Simulation summary

Formula; Symmetry; Case; Method; Remark; Result
Ni3Si; Pm-3m; He trapped at a vacancy of Si, He next to 12 Ni; r2SCAN; -; "closest He-Ni contact 2.51 Å; He offset from the closest perfect-lattice Si position (a vacancy) 0.00 Å"
anatase-phase TiO2 with 1 Ti replaced by V and 1 O replaced by N in a cell of 16 formula units; -; Pm-symmetry configuration, lowest in energy of those found, stress σ = 0; PBEsol; not checked against measurements; "lowest optical phonon frequency at q = 0 (48-atom cell, no non-analytic correction) 68 cm^-1; frequency of the hardest optical Γ mode in the 48-atom cell with no LO-TO correction 1000 cm^-1"
Cs (single atom) / free-standing pristine 1L InSe; -; -; rev-vdW-DF2 on r2SCAN+rVV10 geometries; "the same calculation in r2SCAN+rVV10 missed its lab check; may not be converged"; "binding strength at the deepest site, measured from the isolated atom (positive if bound) 1.91 eV; energy at the penetration transition state, referenced to the free atom 1.09 eV"
entrance-channel complex of the protolysis Al(CH3)2Cl(g) + HN(CH3)2(g) → Al(N(CH3)2)(CH3)Cl(g) + CH4(g); -; spin multiplicity 1; ωB97X-D3(BJ); -; "entropy relative to the separated reactants at 298 K and 1 bar -176.8 J/(mol K); Hirshfeld partial charge summed over the first reactant's atoms -0.34 e"
the reaction NH3* + Br* → NH2* + HBr* on Hf/N-terminated HfN(100); -; -; optB88-vdW//rev-vdW-DF2; "the same calculation in rev-vdW-DF2 missed its lab check; freeing the products takes more than this barrier; only an estimate, as no saddle converged; a reactant or product has no intact minimum"; E_act vs. separately adsorbed reactants 2.14 eV
wurtzite beryllia; P6_3mc, hexagonal; pair made of a F dopant on an O site and a B dopant on a Be site (FO–BBe), charge -2, atom: F with 3 Be at 1.54 to 1.73 Å, part of the defect; r2SCAN; -; ground-state partial charge on fluorine from Bader analysis -0.95 e
indium gallium oxide (amorphous, 1 In per 5 Ga); -; "O atom (bonded to 1 In and 2 Ga; 3.68 Å from the defect) at an O vacancy (charge 0; the missing O was bonded to 3 Ga; nearest metals Ga at 1.5 Å, Ga at 2.0 Å, Ga at 2.1 Å, In at 3.5 Å and Ga at 3.7 Å)"; HSE06 on r2SCAN geometries; "such values missed their lab check; a learned potential made the glass"; ¹⁷O C_Q 5.60 MHz
fluorine loss from adsorbed SiClF2 (SiClF2* → SiClF* + F*) on the Mo/Si-terminated (110) slab of tetragonal MoSi2; -; -; optB88-vdW//rev-vdW-DF2; not checked against measurements; reaction energy relative to isolated adsorbed species, without coadsorbate interactions 0.67 eV
wurtzite aluminum nitride; P6_3mc, hexagonal; pair made of a Hf dopant on an Al site and a B dopant on an Al site (HfAl–BAl), lowest-energy structure taken separately for each charge; HSE06; not checked against measurements; "donor level (1+/0) above Ev 4.64 eV; pressure dependence of the (+1/0) level above EV, d(ET − EV)/dP 6 meV/GPa; pressure coefficient of the depth of the (+1/0) charge transition level below the conduction band edge 38 meV/GPa"
tetragonal iridium dioxide (IrO2); P4_2/mnm, tetragonal; indium impurity atoms dissolved, Δμi ≤ 0 and vacancy E_f ≥ 0 as the only bounds on the rich limits, no limits from other compounds; r2SCAN; this method missed its lab check; "equilibrium activation energy for diffusion by the Ir vacancy mechanism, relative to its most stable site (Ir-rich limit) 8.68 eV; Q (V_Ir mechanism, equilibrium, O-rich, from the most stable site) 5.83 eV"
near-interface N dangling bond back-bonded to three Ga atoms in HfO2/GaN(0001); -; 1.2 Å into the GaN from interface 2, the N face, (000-1), of GaN against HfO2, total charge 0, reaction: N• + H2 → N-H + H; HSE06; "one path at one site in one model; the released atom ends up bonded, not free; not checked against measurements"; forward barrier height 0.22 eV
Pd(111) slab, initially bare, with O surface coverage of 5.1 atoms per square nanometre; -; 0.79 nm² supercell; rev-vdW-DF2//r2SCAN+rVV10; "a rebuilt layer, which a real surface needn't reach; its electronic state is in doubt; r2SCAN+rVV10 missed its lab check on level shifts; r2SCAN+rVV10's magnetism here may be an artefact"; "work function 5.95 eV; modification-induced work function change, ΔΦ 0.45 eV"
SiO2/4H-SiC(1-100) interface; -; "Si atom (bonded to 3 C at 1.87 to 1.93 Å and 1 Si at 2.51 Å; 1.9 Å from the defect's centre; 5.4 Å into the 4H-SiC from the interface) at a C vacancy (charge -2; 5.6 Å into the 4H-SiC from the interface) in a stack"; HSE06 ΔSCF; "atoms' shifts narrowly missed their lab check; one small model of the interface; the frozen core made Si's shifts 12% too large in test molecules"; Si 2p binding energy shift with respect to the same atom without the defect -1.92 eV
SrO-terminated tetragonal SrTiO3 (001), bare before modification, with 5.0 O/nm² substituted by 2 Br each; -; removal of one surface atom as SrBr2(g), 1.21 nm² supercell; r2SCAN+rVV10; "not checked against measurements; a rebuilt layer, which a real surface needn't reach; an upper bound"; energy cost of removal at the easiest site found, with any ligands abstracted from the surface 3.40 eV
hydroxylated monoclinic HfO2(-111) (2.3 terminal and 2.3 bridging OH per nm²) with OH replaced by Br at 3.1 per nm²; -; recoil ejection of Br from the surface, Br recoil perpendicular to and away from the surface, site 0.29 Å below the outermost atom, 2 Br–Hf surface bonds, cell area 1.31 nm², 0 K; r2SCAN; on a coarse k-mesh that may miss the band edges; theoretical VBM–CBM gap of the slab before the recoil kick 4.08 eV
first intermediate of Si-N bond rupture by H2O in SiF3-NHSi(CH3)3 (cluster representation of SiCN) in aqueous solution; -; "3 further explicit waters, in pure water, associative path; at this point: adduct"; ωB97M-V/SMD//B3LYP-D4; -; "Si(central)–N(leaving) Wiberg index 0.79; partial charge on the central Si from IAO population analysis 1.97 e; IAO charge q(N) of the leaving atom -1.17 e; Si-O WBO (newly formed bond) 0.41"